When *MoF6 + *H → *MoF5 + *HF over Mo/N-terminated β-phase Mo2N(001) is calculated with rev-vdW-DF2 (remark: the saddle has no imaginary mode on a rigid slab; a lower path, on which other bonds change too, may exist), the transition-state Mo–F bond length for the bond being broken is 1.97 Å, the fluorine-hydrogen distance in the activated complex (bond being formed) is 1.58 Å, the net charge on the adsorbate at the saddle point (Bader partitioning) is -1.24 e and the zero-point vibrational energy correction to the forward reaction barrier is 0.18 eV.